Calculations on a (110) slab of orthorhombic GaFeV2 (No. 40) (d_slab = 7.5 Å) with GGA-PBEsol yield a specific surface energy of 2.68 J/m2.
Calculations on a H-for-N substitution in tetragonal chromium(III) nitride (No. 139) (1/16 substitution) with r²SCAN yield an electronic density of states near the Fermi level (within about 0.4 eV) of 0.117 states/eV per atom, a M_tot per cell of 0.000 Bohr magnetons and a largest on-site spin moment of 2.365 Bohr magnetons.
With MACE-MPA-0 (machine-learned potential), we obtain for tetragonal ZnHfMg (No. 129) (remark: doubtful: it relaxed to a cell whose proportions differ from the given one's by over 8%) a lowest Γ-point phonon frequency excluding acoustic modes (imaginary reported as negative) of 76.60 1/cm.
Calculations on tetragonal CdCs2GeO4 (No. 82) with DSH yield a calculated band gap of 5.72 eV.